According to PBEsol on r2SCAN geometries, a Ca substitutional on Nb (Ca_Nb) in Nb4N3 (space group I4/mmm) (lowest of the nonequivalent sites, elemental-reference or zero-vacancy-energy bounds for the rich limits, equilibrium with other compounds disregarded) (remark: not checked against measurements) has a defect formation energy of dissolved Ca, Nb-rich chemical potentials, bulk Ca reference of 0.55 eV and a defect formation energy of dissolved Ca, N-rich chemical potentials, bulk Ca reference of -1.49 eV.
At the r2SCAN-D4//ωB97X-D3(BJ) level, the homogeneous gas-phase protolytic reaction between SnCl2 and PH3 producing Sn(PH2)Cl and HCl shows an enthalpy of reaction at 298 K of 92.2 kJ mol⁻¹.
At the LAK on r2SCAN geometries level, an In atom (bonded to 6 O; 3.72 Å from the defect) at an O vacancy with one H 3.7 Å away (charge -1; as H on metal; the missing O was bonded to 1 In and 2 Zn; the metals nearest to the vacant site are Zn at 1.7 Å, In at 1.8 Å, Zn at 1.8 Å, Zn at 3.0 Å and In at 3.4 Å) in amorphous InZnO_x (In/Zn = 2/1) (remark: such values missed their lab check, which had only other elements; a learned potential made the glass; it may ionize in a larger cell; metals trap two of the electrons, and in HSE06 such forms are almost never as stable as charge +1) shows an indium-115 quadrupolar coupling C_Q of 185 MHz.
At the RPBE//rev-vdW-DF2 level, the reaction CHCHC* → CHCC* + H* on Si-terminated ZrSi2(021) (axes c < a < b) (remark: a much lower path may exist) shows a barrier height from the adsorbed reactant to the transition state of 1.57 eV.